{"compound": "Fe-langasite Sr3Fe3Si2NbO14", "system": "spins up-up-down", "method": "OFR2", "energy difference E − E(ferromagnetic start) [meV per Fe atom]": -54.77}